DFT results

hexagonal FeCr4Zr9 [P6_3/mmc, hexagonal] was studied in DFT (r2SCAN), where its volume per atom equals 20.1 Å^3/atom.